intermetallic Li₃InGa, slab cut parallel to the (112̄0) plane, ≈9-Å-thick layer / PBE / theoretical bandgap 0.00 eV
Al₂CdSO₃ (R3̄m, no. 166), point defect Ag_Cd, substituted fraction x = 1/4 / revTPSS / theoretical maximum gap around the Fermi energy 1.183 eV / theoretical energy gap between occupied and unoccupied states 0.000 eV
Sc₃InAl₂Sb₆ (scandium indium aluminum antimonide) (P4mm, no. 99), neutral point defect V_Al (site 1 of 2), 48-atom cell, μ_i = μ_i(pure element) / LDA (remark: doubtful: it includes the strain energy of another functional's geometry) / formation energy E_f 0.60 eV
monoclinic InSe (C2/m), sheet, 2 layers / PBE+D3(BJ) / ionization energy 5.45 eV
rutile iridium oxide, point defect F_O, substituted fraction x = 1/16 / PBE / electronic density of states near the Fermi level (within about 0.4 eV) 0.459 states/eV per atom
SnZrSe₂Te₂ (P2/m, no. 10), isolated sheet, 1 monolayer / PBE+D3(BJ) / work function Φ 5.37 eV
Ti₂N₂ClBr, neutral point defect Br_Cl in a sheet, 24 atoms per supercell / HSE06 (remark: doubtful) / ionization energy 6.89 eV
aluminum (Fm3̄m, no. 225), point defect Cd_Al, substituted fraction x = 1/27 / r2SCAN+SOC / electronic density of states near the Fermi level (within about 0.4 eV) 0.353 states/eV per atom
NiSi2 (Fm-3m), Cu substituting for Ni, 1 in 8 / LDA / electronic density of states near the Fermi level (within about 0.4 eV) 0.299 states/eV per atom
WTe2, Bi substituting for W in a sheet, under -0.75% of biaxial strain in its plane, 14.3% Bi / WC / work function Φ 4.30 eV
Sn3Se4S2 (P-1), sheet, 1 layer / r2SCAN+D3(BJ) / mean nearest-neighbour distance 2.634 Å / height difference Δz between the highest and lowest atoms 3.187 Å / length of lattice vector a 6.520 Å / unit-cell parameter b 11.29 Å
NbZrHfTiO₈ (Pmmm, no. 47) / PBEsol (remark: doubtful) / electronic density of states near the Fermi level (within about 0.4 eV) 0.297 states/eV per atom / spin polarization near E_F 23.75 %
Nb₂CN (P3m1, no. 156), (112̄0)-oriented surface, 6.5 Å thick / PW91 (remark: doubtful: it includes the strain energy of another functional's geometry) / surface energy σ 1.48 J/m2
Ta₆CN₂ (P3̄1m, no. 162) / r2SCAN / electronic density of states near the Fermi level (within about 0.4 eV) 0.311 states/eV per atom
intermetallic TiWAl₄ (Amm2, no. 38), (010)-oriented surface, 3.9 Å thick / r2SCAN+SOC / work function Φ 4.31 eV
SnSi₃Ge₄ (R3m, no. 160), neutral point defect V_Ge (site 2 of 4), 32 atoms per supercell / PBE (remark: doubtful) / electronic density of states near the Fermi level (within about 0.4 eV) 0.184 states/eV per atom
NiAgCu2 (P21/m), (010) surface, 7.9 Å film / BLYP / work function Φ 4.12 eV
HgMnSeTe (P3m1, no. 156), (112̄0)-oriented surface, 6.6 Å thick / PBEsol (remark: not the ground state) / ionization energy 4.80 eV
Ti₂SiGe (C2/m, no. 12), (010)-oriented surface, 3.6 Å thick / PBEsol / mean nearest-neighbour distance 2.627 Å / distance between the top and bottom atomic planes of the slab 2.282 Å / smallest interatomic separation 2.569 Å
TlInP₂ (thallium indium phosphide) (R3m, no. 160) / PBE / length of lattice vector a 4.268 Å / c-axis lattice parameter 20.90 Å / density ρ 5.757 g/cc / mean nearest-neighbour distance 2.598 Å / smallest interatomic separation 2.582 Å
intermetallic NiCuAl₃ (P3m1, no. 156), point defect Fe_Ni (site 3 of 3), substituted fraction x = 1/9 / r2SCAN (remark: doubtful) / ΔE_sub 1.00 eV
Li₆MnCl₈ (lithium manganese chloride) (Fm3̄m, no. 225) / r2SCAN+rVV10 / ΔE_f -2.04 eV per atom
Hf9Ta3In10 (C2/m) / SevenNet-0 (machine-learned potential) / incompressibility 112 GPa
HfTiS2Se2 (P2/m) / PBE+D3(BJ) / length of lattice vector a 5.852 Å / unit-cell parameter b 3.537 Å / c-axis lattice parameter 6.138 Å / density ρ 5.862 g/cc / mean nearest-neighbour distance 2.498 Å / lattice parameter β (conventional cell) 90.79 °
GeSi₃O₈ (Cmmm, no. 65), point defect Sb_Si (site 2 of 2), 16.7% Sb doping / PW91 / theoretical maximum gap around the Fermi energy 2.074 eV / theoretical energy gap between occupied and unoccupied states 0.000 eV
K₂BrI (P4/mmm, no. 123), (110)-oriented surface, 5.9 Å thick / PBE+rVV10L (remark: doubtful: it includes the strain energy of another functional's geometry) / surface energy σ 0.19 J/m2
HZO (P4̄m2, no. 115), point defect N_O (10-fold site), 12.5% N doping / HSE06@PBE (remark: doubtful) / theoretical maximum gap around the Fermi energy 1.859 eV
Pb₇S₆Se (C2/m, no. 12) / PBEsol (remark: doubtful) / electron band mass 0.13 m₀
Hf₂TiC₃ (hafnium titanium carbide) (Immm, no. 71), (010)-oriented surface, 6.8 Å thick / r2SCAN / work function Φ 4.02 eV
Ga₃Sb₂P (Imm2, no. 44), (010)-oriented surface, 6.2 Å thick / r2SCAN / ionization energy 5.06 eV
2H-SnS2 (P-3m1), sheet, 2 layers / r2SCAN+D3(BJ)-ATM / ionization energy 7.09 eV [observed: SnS2 (P-3m1): ionisation energy = 6.54 eV]
Sb₂SeS₂, isolated sheet / PBE / mixing enthalpy ΔH_mix with respect to Sb₂Se₃ and Sb₂S₃ in the same 2D structure 17.76 meV per atom